Calculated properties

* W2SeTe3 (space group P2/m), sheet, 1 layer: rVV10 cleavage energy 0.46 J/m²